DFT results

A recoiling Sb atom in Sb2Te3 (tetradymite structure, bonded to 6 Te, 140-atom cell at 0 K, at r2SCAN+rVV10's lattice, kicked along [-0.07 1 -0.93 -0.04], 44° from pointing at a bonded neighbour, on a line that passes 2.0 Å from the Sb atom 3.8 Å ahead, one trajectory after a recoil of 9.95 eV) was studied in r2SCAN molecular dynamics, where its recoil atom displacement after 8.03 fs equals 0.32 Å, its recoil atom displacement after 10.9 fs equals 0.43 Å, its recoil atom displacement after 16.73 fs equals 0.65 Å, its recoil atom displacement after 22.79 fs equals 0.88 Å, its recoil atom displacement after 36.19 fs equals 1.31 Å and its recoil atom displacement after 52.06 fs equals 1.75 Å.